Al4GaN4As in I-4m2, No. 119 was studied in MVS (remark: doubtful), where its optical reflectance for 589 nm light equals 6.862 %, its refractive index at 589 nm equals 1.671 and its k at 589 nm equals 0.205.